Calculated properties

the Ge2HfNi (100) surface in Pmn21, #31 (7.8 Å slab) was studied in PBEsol, where its average DOS within approximately ±0.2 eV of the Fermi level equals 0.535 states/eV per atom.